Cd$_2$SeS (P3m1, trigonal) by a thermal average over PBEsol's bands (fitted to HSE06's) → electron conductivity effective mass (HSE06) 0.153 m_0
AgMg$_2$AlTe$_4$ (I$\bar{4}$2m, tetragonal), carriers: electrons by a thermal average over PBEsol's bands (fitted to HSE06's) → electron conductivity effective mass (HSE06) 0.182 m_0
CdBeS$_2$ (Pna2$_1$, orthorhombic) by a thermal average over PBEsol's bands (fitted to HSE06's) → electron conductivity effective mass (HSE06) 0.302 m_0
chalcopyrite MgSiAs$_2$ by a thermal average over PBEsol's bands (fitted to HSE06's) → electron conductivity effective mass (HSE06) 0.354 m_0